{"compound": "α-gallium mononitride", "system": "arsenic-vacancy pair (As_N–Va_N), net spin 0 μB at charge +1 and 1 μB at charge 0, in a metastable form at charge +1", "method": "HSE06", "remark": "such energies were too low in their lab check", "vertical photoionization energy (electron release from charge 0) [eV]": 1.35, "vertical emission energy if radiative (hole capture at charge 0) [eV]": 1.86}
{"compound": "beta-Ga2O3", "space_group": "C2/m", "system": "Zr on Ga's site next to a vacancy of Ga, on the Ga site with 4 O neighbours at a mean 1.84 Å and the Ga site with 4 O neighbours at a mean 1.84 Å, net spin 2 μB at charge +2 and 1 μB at charge +1", "method": "HSE06", "remark": "the same atoms are lower as another defect; one charge is never the lowest (negative U); the pair isn't bound at some charges; the host also self-traps holes; such energies were too low in their lab check", "vertical photoionization energy (hole release from charge +2) [eV]": 3.75}
{"compound": "alpha-aluminum(III) oxide", "space_group": "R-3c, #167", "system": "substitutional arsenic on the aluminum site, net spin 0 μB at charge -2 and 1 μB at charge -3", "method": "HSE06", "remark": "one charge is never the lowest (negative U); such energies were too low in their lab check", "vertical photoionization energy (electron release from charge -3) [eV]": 2.45, "vertical emission energy if radiative (hole capture at charge -3) [eV]": 5.67}
{"compound": "argutite (germanium(IV) oxide)", "system": "substitutional cobalt on the germanium site, net spin 0 μB at charge -1 and 1 μB at charge -2, in a metastable form at charge -2", "method": "DD-r²SCAN", "remark": "a lower electronic state was found; such values missed their lab check", "vertical photoionization energy (electron release from charge -2) [eV]": 2.17, "vertical emission energy if radiative (hole capture at charge -2) [eV]": 2.83}
{"compound": "monoclinic zirconium(IV) oxide", "system": "substitutional nitrogen on the oxygen site, on the O site with 3 Zr neighbours at a mean 2.09 Å, net spin 0 μB at charge +5 and 1 μB at charge +4", "method": "HSE06", "remark": "it has rearranged away from the named sites; the host also self-traps holes; such energies were too low in their lab check", "vertical photoionization energy (hole release from charge +5) [eV]": 2.30}
{"compound": "Si2N2O", "space_group": "Cmc21", "system": "Sb on Si's site, net spin 0 μB at charge -1 and 1 μB at charge -2", "method": "r2SCAN", "remark": "one charge is never the lowest (negative U); the same atoms are lower as another defect; such energies were too low in their lab check", "vertical photoionization energy (electron release from charge -2) [eV]": 2.20, "vertical emission energy if radiative (hole capture at charge -2) [eV]": 3.43}
{"compound": "zinc blende Si0.5Ge0.5", "system": "hydrogen-oxygen pair (H_i–O_i), an ordered alloy, net spin 0 μB at charge +1 and 1 μB at charge 0, in a metastable form at charge 0", "method": "DD-r²SCAN", "remark": "one charge is never the lowest (negative U); depends on the cell's size; such values missed their lab check", "vertical photoionization energy (electron release from charge 0) [eV]": 0.09, "vertical emission energy if radiative (hole capture at charge 0) [eV]": 1.01, "vertical photoionization energy (hole release from charge +1) [eV]": 1.06}
{"compound": "hexagonal lanthanum sesquioxide", "space_group": "P-3m1, #164", "system": "substitutional cobalt on the lanthanum site, net spin 6 μB at charge +2 and 5 μB at charge +1", "method": "r2SCAN", "remark": "the same atoms are lower as another defect; the spin is unsure; one charge would lose its carrier to a band; the host also self-traps holes; such energies were too low in their lab check", "vertical photoionization energy (hole release from charge +2) [eV]": 0.83}
{"compound": "zinc blende gallium monoarsenide", "system": "beryllium-vacancy pair (Be_Ga–Va_As), net spin 0 μB at charge 0 and 1 μB at charge -1, in a metastable form at charge 0", "method": "r2SCAN", "remark": "one charge is never the lowest (negative U); such energies were too low in their lab check", "vertical photoionization energy (electron release from charge -1) [eV]": 0.48, "vertical emission energy if radiative (hole capture at charge -1) [eV]": 0.48}